Calculations on the point defect V$_\text{Rh}^{×}$ (8-fold site) in Y$_3$ZrRh$_4$ in P4/mmm (32 atoms per supercell) with HISS yield a density of states within about 0.4 eV of the Fermi level of 0.426 states/eV per atom.
Calculations on the point defect V$_\text{Au}^{×}$ (next to 8 Au and 4 Cu) in Au$_5$Ag$_2$Cu in C2/m (32 atoms per supercell) with r2SCAN+SOC yield a density of states within about 0.4 eV of the Fermi level of 0.279 states/eV per atom.
Calculations on the point defect V$_\text{Pd}^{×}$ (next to 2 Au, 6 Pd and 4 Zn) in Pd$_5$Au$_2$Zn$_2$ in C2/m (36 atoms per supercell) with GGA-PBEsol yield a density of states within about 0.4 eV of the Fermi level of 0.502 states/eV per atom.
With HSE06, we obtain for the point defect V$_\text{Sb}^{×}$ (site 2 of 4) in ordered Sb$_2$Se$_{0.5}$Te$_{2.5}$ in Imm2 (30 atoms per supercell) (remark: doubtful: the cells may differ in a second way, such as a distortion that only some of them made, so their differences needn't come from the stated change) a density of states within about 0.4 eV of the Fermi level of 0.408 states/eV per atom.
Calculations on Sr$_3$MgN in Pm$\bar{3}$m with HSE06 yield a density of states within about 0.4 eV of the Fermi level of 0.608 states/eV per atom.
Calculations on the point defect Ag$_\text{Al}^{×}$ (site 2 of 3) in Ag$_4$Al$_3$ in R3m (28 atoms per supercell) with HSE12s yield a density of states within about 0.4 eV of the Fermi level of 0.250 states/eV per atom.
With rMGGAC, we obtain for the point defect V$_\text{Al}^{×}$ (2-fold site) in SrNi$_2$Al$_9$ in P6/mmm (24 atoms per supercell) (remark: doubtful: the run may have ended in a false, metastable or unconverged electronic or spin state) a density of states within about 0.4 eV of the Fermi level of 0.199 states/eV per atom.
Calculations on a neutral I-on-Cl antisite (site 2 of 3) in VCl2I in Amm2 (32-atom cell) with HSE06+D3(BJ) yield a density of states within about 0.4 eV of the Fermi level of 0.002 states/eV per atom, a net spin moment of the cell of 16 μB and a largest spin moment on one atom of 1.880 μB.
With HSE06, we obtain for Cr3Mo3Ge2 in R32 a density of states within about 0.4 eV of the Fermi level of 0.481 states/eV per atom.
Calculations on Hf3TaS2TeSe5 in Pm with rVV10 yield a density of states within about 0.4 eV of the Fermi level of 0.347 states/eV per atom, a shear modulus (Hill average) of 22.58 GPa, a Young's modulus (Hill average) of 55.45 GPa, a highest zone-centre vibration of the computed cell of 289.3 cm⁻¹, an energy of mixing from Hf3TaS2Se6 and Hf3TaS2Te6 in the P2/m structure of 10.15 meV/atom and a Poisson's ratio (Hill average) of 0.228.
With HSE06, we obtain for Ti$_5$Nb$_5$Si$_6$ in Amm2 a density of states within about 0.4 eV of the Fermi level of 0.534 states/eV per atom.
With HSE06, we obtain for Ba2HfTaO6 in Fm-3m (remark: doubtful) a density of states within about 0.4 eV of the Fermi level of 0.165 states/eV per atom.
Calculations on the point defect Te$_\text{Se}$ (site 4 of 4) in TaMo$_3$Se$_8$ in P$\bar{6}$m2 (on 1 of 24 sublattice sites) with rev-vdW-DF2 yield a density of states within about 0.4 eV of the Fermi level of 0.236 states/eV per atom.
With LDA, we obtain for a neutral B interstitial in Ta2WSe4Te2 in P3m1 (36-atom cell) (remark: doubtful: the cells may differ in a second way, such as a distortion that only some of them made, so their differences needn't come from the stated change) a density of states within about 0.4 eV of the Fermi level of 0.486 states/eV per atom.
With r²SCAN, we obtain for the point defect Ag$_\text{Rh}$ (next to 10 Ir and 2 Rh) in Ir$_5$Rh$_3$ in Cmmm (on 1 of 12 sublattice sites) a density of states within about 0.4 eV of the Fermi level of 1.071 states/eV per atom.
Calculations on HfW$_2$TiSi$_4$ in Pm with GGA-PBEsol yield a density of states within about 0.4 eV of the Fermi level of 0.452 states/eV per atom.